Calculated properties

At the v2-sregTM level, a neutral tin-on-indium antisite defect (Sn_In) (site 1 of 3) in Sr2Ag3In4Sn (space group P-4m2) (calculated in a cell of 30 atoms) shows a density of states within about 0.4 eV of the Fermi level of 0.396 states/eV per atom.
At the PBEsol level, nickel at the platinum position (Ni_Pt) in MoPt4 (space group C2/m) (on 1 of 24 sublattice sites) shows a substitution energy of 0.16 eV.
According to PET-OMat-S (machine-learned potential), LuSc5Hf2N8 (space group Immm) has a shear modulus (Hill average) of 160.4 GPa, a Young's modulus (Hill average) of 383.0 GPa, a highest zone-centre vibration of the computed cell of 648.4 cm⁻¹, an energy of mixing from Sc3HfN4 and Lu3HfN4 in the Cmmm structure of 2.426 meV/atom, a Poisson's ratio (Hill average) of 0.194 and a longitudinal speed of sound in a polycrystal of 7.420 km/s.
According to BLYP, Ge substituting for In in Ba2In2O5 (space group P4/mmm) (25% Ge) (remark: doubtful) has a net spin moment of the cell of 0.125 μB and a largest spin moment on one atom of 0.029 μB.